Within ωB97M-V//ωB97X-D3(BJ), the gas-phase reaction between RuOF4 and NH3 yielding the addition product Ru(NH2)(OH)F4 (remark: not checked against measurements; spin-contaminated) is found to have a ΔH_r(T = 298 K) of -27.3 kJ/mol, a reaction free energy ΔG at 100 °C and 1 bar of 12.1 kJ/mol, a reaction free energy ΔG at 200 °C and 1 bar of 22.6 kJ/mol, a reaction free energy ΔG at 300 °C and 1 bar of 32.6 kJ/mol and a reaction free energy ΔG at 400 °C and 1 bar of 42.4 kJ/mol.

Within r2SCAN-D4//ωB97X-D3(BJ), the homogeneous gas-phase protolytic reaction between Ta(CH3O)3(NH2)2 and NH3 producing Ta(CH3O)2(NH2)3 and CH3OH (remark: the same calculation in ωB97M-V missed its lab check on transition metals' reaction enthalpies) is found to have a ΔH_r(T = 298 K) of 61.7 kJ/mol.

Within ωB97M-V//ωB97X-D3(BJ), the gas-phase protolysis HfCl4 + HN(CH3)2 → Hf(N(CH3)2)Cl3 + HCl (remark: this method missed its lab check on transition metals' reaction enthalpies) is found to have a ΔH_r(T = 298 K) of 62.4 kJ/mol, a reaction free energy ΔG at 100 °C and 1 bar of 64.6 kJ/mol, a reaction free energy ΔG at 200 °C and 1 bar of 65.5 kJ/mol, a reaction free energy ΔG at 300 °C and 1 bar of 66.2 kJ/mol and a reaction free energy ΔG at 400 °C and 1 bar of 66.9 kJ/mol.

Within PBE0-D3(BJ)//ωB97X-D3(BJ), the gas-phase reaction of Pt(CH3)2(CO)2 with GeH4 giving the oxidative-addition product PtH(GeH3)(CH3)2(CO)2 (remark: the same calculation in ωB97M-V missed its lab check on transition metals' reaction enthalpies) is found to have a ΔH_r(T = 298 K) of 25.6 kJ/mol.

the gas-phase oxidative addition Rh(C2H4)2(acac) + HI → RhH(C2H4)2(acac)I (acac: acetylacetonate) was studied in ωB97M-V//ωB97X-D3(BJ) (remark: this method missed its lab check on transition metals' reaction enthalpies; a species has a lower, rearranged form), where its ΔH_r(T = 298 K) equals -29.7 kJ/mol, its reaction free energy ΔG at 100 °C and 1 bar equals 20.2 kJ/mol, its reaction free energy ΔG at 200 °C and 1 bar equals 33.9 kJ/mol, its reaction free energy ΔG at 300 °C and 1 bar equals 47.6 kJ/mol and its reaction free energy ΔG at 400 °C and 1 bar equals 61.2 kJ/mol.

Within PBE0-D3(BJ)//ωB97X-D3(BJ), the gas-phase oxidative addition Ir(Me-amd)(CO)2 + CH3OH → IrH(Me-amd)(CH3O)(CO)2 (Me-amd: N,N'-dimethylacetamidinate) (remark: the same calculation in ωB97M-V missed its lab check on transition metals' reaction enthalpies; a species has a lower, rearranged form) is found to have a ΔH_r(T = 298 K) of 19.8 kJ/mol.

Within r2SCAN-D4//ωB97X-D3(BJ), the gas-phase protolysis AlH(CH3)F + HF → AlHF2 + CH4 is found to have a ΔH_r(T = 298 K) of -186.9 kJ/mol.

the gas-phase abstraction Ru(CH3)Cp(CO)2 + O → Ru(CH2)Cp(CO)2 + OH was studied in PW6B95-D3(BJ)//ωB97X-D3(BJ) (remark: the same calculation in ωB97M-V missed its lab check on transition metals' reaction enthalpies), where its ΔH_r(T = 298 K) equals -12.8 kJ/mol.

the gas-phase ligand exchange Ir(acac)(cod) + SiH3N(CH3)2 → Ir(N(CH3)2)(cod) + SiH3OC(CH3)(CHC(CH3)(O)) (acac: acetylacetonate, cod: 1,5-cyclooctadiene) was studied in r2SCAN-D4//ωB97X-D3(BJ) (remark: not checked against measurements), where its ΔH_r(T = 298 K) equals 168.5 kJ/mol.

the gas-phase oxidative addition Cu(acac) + N2H4 → Cu(acac)(NH2)2 (acac: acetylacetonate) was studied in r2SCAN-D4//ωB97X-D3(BJ) (remark: the same calculation in ωB97M-V missed its lab check on transition metals' reaction enthalpies), where its ΔH_r(T = 298 K) equals -133.8 kJ/mol.

Within r2SCAN-D4//ωB97X-D3(BJ), the gas-phase protolysis Sc(Me-amd)Cp2 + CH3OH → Sc(Me-amd)(CH3O)Cp + CpH (Me-amd: N,N'-dimethylacetamidinate) (remark: the same calculation in ωB97M-V missed its lab check on transition metals' reaction enthalpies) is found to have a ΔH_r(T = 298 K) of 16.8 kJ/mol.

Within ωB97M-V//ωB97X-D3(BJ), the gas-phase protolysis WClF5 + HCl → WCl2F4 + HF (remark: this method missed its lab check on transition metals' reaction enthalpies) is found to have a ΔH_r(T = 298 K) of 38.8 kJ/mol, a reaction free energy ΔG at 100 °C and 1 bar of 42.1 kJ/mol, a reaction free energy ΔG at 200 °C and 1 bar of 43.0 kJ/mol, a reaction free energy ΔG at 300 °C and 1 bar of 43.9 kJ/mol and a reaction free energy ΔG at 400 °C and 1 bar of 44.9 kJ/mol.

the gas-phase reaction Hf(CH3)2Cp2 + Si(OH)(OSiH3)3 → Hf(CH3)2Cp(OH) + Si(OSiH3)3(cyclo[CHCHCHCHCH]) (second reactant: a molecular model of a lone silanol; surface modeled: silica) was studied in PBE0-D3(BJ)//ωB97X-D3(BJ) (remark: not checked against measurements), where its ΔH_r(T = 298 K) equals 97.1 kJ/mol.

Within ωB97M-V//ωB97X-D3(BJ), the homogeneous gas-phase protolytic reaction between Ta(OH)2Br3 and H2O producing Ta(OH)3Br2 and HBr (remark: this method missed its lab check on transition metals' reaction enthalpies) is found to have a ΔH_r(T = 298 K) of -6.0 kJ/mol, a reaction free energy ΔG at 100 °C and 1 bar of -9.3 kJ/mol, a reaction free energy ΔG at 200 °C and 1 bar of -10.7 kJ/mol, a reaction free energy ΔG at 300 °C and 1 bar of -12.2 kJ/mol and a reaction free energy ΔG at 400 °C and 1 bar of -13.8 kJ/mol.

the gas-phase protolysis Ni(EtCp)2 + HCOOH → Ni(EtCp)(HCOO) + EtCpH (EtCpH: 1-ethylcyclopentadiene) was studied in PBE0-D3(BJ)//ωB97X-D3(BJ) (remark: the same calculation in ωB97M-V missed its lab check on transition metals' reaction enthalpies), where its ΔH_r(T = 298 K) equals 31.6 kJ/mol.

Within r2SCAN-D4//ωB97X-D3(BJ), the homogeneous gas reaction AlF3 + GeH3 → AlF2 + GeH3F (abstraction route) is found to have a ΔH_r(T = 298 K) of 111.2 kJ/mol.